[r2SCAN+rVV10] a shorted capacitor of wurtzite Al0.86B0.14N (0001) between WSi2(110) electrodes, 8 cation planes thick, ordered alloy with zigzag chains of the rarer cation, tetragonal WSi2 strained to fit the film, single domain (remark: not checked against measurements): principal strain ε_min of the electrode constrained to the film lattice (negative if compressive) = 2.1 %, maximum principal strain of the electrode matched to the film (tensile positive) = 3.1 %
[r2SCAN+rVV10] short-circuited TiB2(0001)/ZrO2(001)/TiB2(0001) capacitor with a polar Pca2_1 film and Ti-terminated electrodes, 8 cation planes thick, AlB2-type TiB2 strained to fit the film, abrupt single-domain model, polarization counted from cubic fluorite (remark: not checked against measurements): principal strain ε_min of the electrode constrained to the film lattice (negative if compressive) = 0.4 %, maximum principal strain of the electrode matched to the film (tensile positive) = 0.6 %
[r2SCAN+rVV10] short-circuited HfN(111)/ZnO(0001)/HfN(111) capacitor with a wurtzite film and Hf-terminated electrodes, 8 cation planes thick, rock-salt HfN strained to fit the film, single domain (remark: not checked against measurements): principal strain ε_min of the electrode constrained to the film lattice (negative if compressive) = 1.1 %, maximum principal strain of the electrode matched to the film (tensile positive) = 1.1 %